DFT results

Within vdW-DF3-opt2, GeNi5Si in P4/mmm ((110) plane strained biaxially by +2%) is found to have a calculated band gap of 0.00 eV.

Within r²SCAN, O8SrTiV2 in P-3m1 is found to have a volume of 14.6 Å³/atom.

Within PBEsol, Ag6Rh in I4/mmm is found to have a density of states within about 0.2 eV of the Fermi level of 0.593 states/eV per atom, a spin polarisation near the Fermi level of -18.73 % and a largest spin moment on one atom of 0.359 μB.

Within PBEsol, AlBi2In in Fdd2 is found to have a lattice constant a of 9.250 Å, a lattice constant b of 9.265 Å, a lattice constant c of 12.99 Å, a density of 6.681 g/cm³ and a mean distance to the nearest neighbour of 2.790 Å.

Ca4BiTe2Br in P2 was studied in r²SCAN, where its volume equals 32.4 Å³/atom.

Within PBEsol, C2HfN5Nb6 in Imm2 (at p = 4 GPa) is found to have a calculated band gap of 0.00 eV.

Mo2Se6Ta in Cm ((001) plane strained biaxially by -2.4%) was studied in rev-vdW-DF2, where its density of states within about 0.2 eV of the Fermi level equals 0.472 states/eV per atom, its energy relative to the unstrained cell equals 16.12 meV/atom and its mean in-plane stress, positive in tension equals -5.237 GPa.

Within HSE06@PBE, AlInS3 in R3c is found to have a calculated smallest direct gap of 2.764 eV.

C5H4N2O3S2 in P-1 was studied in r2SCAN+D3(BJ), where its longest distance from S to its first shell of neighbours equals 1.759 Å.

Mo2IrPt5 in Amm2 was studied in SOGGA, where its density of states within about 0.2 eV of the Fermi level equals 0.839 states/eV per atom.

VSnO4 in Pmc21 was studied in CHGNet 0.3.0 (machine-learned potential) (remark: without LO-TO splitting), where its highest zone-center phonon frequency equals 619 cm-1.

Cl6CoRh in R-3 (at p = 12 GPa) was studied in MN12-SX, where its calculated smallest direct gap equals 2.193 eV and its largest spin moment on one atom equals 0.000 μB.

Within PET-OMAD-S (machine-learned potential), As4In8N3P in P3m1 is found to have a bulk modulus of 70 GPa.

N2STi2 in P-3m1 was studied in PBEsol, where its bulk modulus equals 182 GPa.

Within PBEsol, Cu3Pt3Rh2 in C222 (remark: without LO-TO splitting) is found to have a highest zone-center phonon frequency of 238 cm-1.

Within PBEsol, PtB2SiO6 in R-3 is found to have a volume of 8.9 Å³/atom.

Within PBEsol, SrCaZrVO6 in F-43m is found to have a volume of 12.3 Å³/atom.

Within optB88-vdW, GeV3 in Cmcm (remark: doubtful: it includes the strain energy of another functional's geometry) is found to have a formation energy of -0.25 eV/atom. As measured, GeV3 (cubic, Pm-3n) has a formation enthalpy of -141.2 kJ/mol, or -0.3659 eV/atom (298 K).

Within PBEsol+SOC, Al2Mn in P4/mmm is found to have a net magnetic moment of 0.41 μB/atom.

Na2HgSnS2Te2 in Fmm2 was studied in PBEsol, where its formation energy equals -0.49 eV/atom.

C24H12B2N4S4 in P-1 (at 1 GPa) was studied in DD-r2SCANH (remark: doubtful: the k-mesh, or the interpolation on it, may be too coarse), where its calculated smallest direct gap equals 1.413 eV.

L10 FeNi was studied in LDA, where its density of states within about 0.2 eV of the Fermi level equals 0.658 states/eV per atom, its mean Fermi velocity equals 4.368 10⁵ m/s, its spin polarisation near the Fermi level equals -28.24 % and its largest spin moment on one atom equals 2.495 μB. In the lab, Fe0.5Ni0.5 (alloy, Fm-3m) shows an ordered moment of 2.6 μB (for Fe, neutron diffraction and magnetometry).

Within PBEsol, Bi5Hg2Pb in Cm ((010) plane strained biaxially by +2.4%) is found to have a density of states within about 0.2 eV of the Fermi level of 0.477 states/eV per atom, an energy relative to the unstrained cell of 2.814 meV/atom and a mean in-plane stress, positive in tension of 0.666 GPa.

RbLiMoO4 in P31c (+0.5% biaxial strain in the (0001) plane) was studied in PBEsol, where its energy relative to the unstrained cell equals -0.007 meV/atom and its mean in-plane stress, positive in tension equals 0.224 GPa.